Calculations on germanium disulfide in Ibam, No. 72 (keeping the SiS2 lattice) with DD-r²SCANH yield a computed smallest direct gap of 3.888 eV.
Calculations on CsNaLi4AsP in Pmm2 with DFT (r2SCAN) yield a computed smallest direct gap of 0.728 eV.
With r²SCAN+D3(BJ), we obtain for GeSiC2 in P-6m2 (at 4.5 GPa) a computed smallest direct gap of 1.753 eV.
Calculations on Mg2Se3TeZn2 in C2, No. 5 with DFT (r2SCAN) yield a computed smallest direct gap of 2.368 eV.